DFT results

Cr4BiSe8 [R-3m], Al substitutional on Cr (site 1 of 2), sublattice concentration 1/8 | GGA-PBEsol | substitution energy -0.82 eV
NbVI6 [P-31m], neutral Ar interstitial defect, 24-atom supercell | PBEsol+DMFT | largest long-lived d-shell local moment in the paramagnetic state 2.852 Bohr magnetons | max. d-shell μ_inst 3.053 Bohr magnetons
Fr2MoAgBr6 [Fm-3m] | revM11 | computed largest energy gap near the Fermi level 7.682 eV | computed HOMO-LUMO gap 7.682 eV | maximum local spin moment 2.662 Bohr magnetons
ScGaAlP3 [C222] | r2SCAN meta-GGA | mixing enthalpy with respect to C222 Ga2AlP3 and C222 Sc2AlP3 45.69 meV atom⁻¹
HfGe3O8 [P2/m], Si substitutional on Ge (site 2 of 2), sublattice concentration 1/12 | GGA-PBEsol (remark: doubtful: two programs disagree under PBEsol) | substitution energy -2.67 eV
BaZnSn2 [C2/c] | MVS (remark: doubtful) | N(E) within ~0.4 eV of E_F 0.232 states/eV per atom
Mg2C3 [C2/m], Pb substituting for Mg, 12.5% Pb | BEEF-vdW | computed largest energy gap near the Fermi level 1.183 eV | computed HOMO-LUMO gap 1.183 eV
Nb4RhPt3 [P4/mmm] | r2SCAN+SOC | N(E) within ~0.2 eV of E_F 0.673 states/eV per atom
Sr3Nb2O7 [I4/mmm], neutral Nb interstitial, 24-atom cell | r2SCAN meta-GGA | largest atomic shift in the host crystal 0.303 Å
Mg2TeCl2 [R-3m], Bi substituting for Te, 1 in 7 | DFT-LDA (remark: doubtful: it includes the strain energy of another functional's geometry) | substitution energy 2.05 eV
Y2IrIn [P4/mmm], (110) surface, 12.1 Å film | HISS (remark: doubtful: it includes the strain energy of another functional's geometry) | specific surface energy 1.05 J/m^2
Sr2Pd3ZnSi4 [P-4m2] | GGA-PBEsol | N(E) within ~0.4 eV of E_F 0.404 states/eV per atom | VRH shear modulus G 42.77 GPa | Hill-averaged Young's modulus 112.6 GPa | C11 166.9 GPa | C12 47.01 GPa | C13 87.11 GPa